Task: estimate the r2SCAN with HSE06's shift result for SiAlZrOx glass (Si:Al:Zr = 60:29:11) (remark: a learned potential made the glass).
Answer: calculated Tauc band gap 5.727 eV and real part of the refractive index at 633 nm 1.605

Task: estimate the r2SCAN+rVV10 result for In-Sn-O glass (cation ratio In:Sn = 58:42) (remark: a learned potential made the glass).
Answer: electronic contribution to the dielectric constant 4.45 and εs 16.1